Calculated properties

| compound | space group | theory | electron effective mass [mₑ] |
|---|---|---|---|
| Au$_2$InAsSe$_4$ | P1 | r2SCAN+rVV10 | 0.43 |
| MgZnS$_2$ | Cm | r2SCAN | 0.26 |
| Ba2CrNpS6 | C2/m | r2SCAN | 1.30 |
| Li$_6$ReO$_6$ | P$\bar{1}$ | r2SCAN | 4.20 |
| RbKGeI$_4$ | I4mm | r2SCAN+rVV10 | 0.18 |
| KSrScSi$_2$O$_7$ | P2$_1$/c | r2SCAN | 3.10 |
| Pb$_4$Y$_3$BiO$_{14}$ | R$\bar{3}$m | r2SCAN | 0.59 |
| LiBa$_3$OsO$_6$ | R$\bar{3}$c | r2SCAN | 6.30 |
| Cs2PaPu2Se6 | C2/m | r2SCAN+rVV10 | 23.00 |
| Ba2MnTeSe2 | Pnma | r2SCAN+rVV10 | 0.64 |
| MgCrF$_4$ | C2/c | r2SCAN+U | 6.90 |
| Rb$_4$Fe$_2$O$_5$ | C2/c | r2SCAN+U | 0.81 |